Q: What does r²SCAN ΔSCF on r²SCAN+rVV10 geometries give for an F atom (bonded to Xe, and to Hf of the surface) of intact adsorbed XeF2 on clean monoclinic HfO2(-111) slab (0.76 nm⁻² coverage) (remark: its lab check passed, but had no case like this; at best metastable, as a reacted form is lower; less sure, as electrons probably drifted into a level that the hole pulls down)?
A: The F 1s binding energy (referenced to the vacuum level of the adsorbate-free surface, calibrated to one measured line) is 690.89 eV.